DFT results

Si(OEt)4 adsorbed on Si(100)-(2×1), with one F on each dimer atom, molecularly adsorbed at 0.85 per nm² | ωB97M-V//r2SCAN+rVV10 (remark: not checked against measurements; at best metastable, as a reacted form is lower in r2SCAN+rVV10) | binding energy to the surface (negative if bound): -0.67 eV
Hf(OMe)4 adsorbed on amorphous SiO2 with 4.1 F per nm², molecularly adsorbed at 0.69 per nm² | rev-vdW-DF2//r2SCAN+rVV10 (remark: not checked against measurements; one small patch, and a learned potential made the glass; counts from the monomer, though the vapour can be largely dimers; the surface is metastable, as it has a lower form; at best metastable, as a reacted form is lower in r2SCAN+rVV10) | binding energy to the surface (negative if bound): -1.04 eV